Task: estimate the r²SCAN result for Y5Pt2In4 [Pbam].
Answer: energy of formation -0.9 eV per atom

Task: estimate the r2SCAN+rVV10 result for gold niobium telluride (Au$_{3}$NbTe$_{4}$) [P$\bar{4}$2m].
Answer: energy of formation -0.2 eV per atom